Calculated properties

PBEsol gives randomly distributed Rh_Si substitutional defects in orthorhombic RhSi (Pnma) (12.0 defects per 100 lattice sites, i.e. 24% of the Si sublattice) (remark: the lattice partly rebuilt itself on relaxing; a cell changed shape, which a film might not allow; not fully relaxed) a minimum Si–Si nearest-neighbor distance of 2.50 Å, a minimum interatomic distance r$_{min}$ for Si-Rh pairs of 2.25 Å and a minimum Rh–Rh nearest-neighbor distance of 2.47 Å.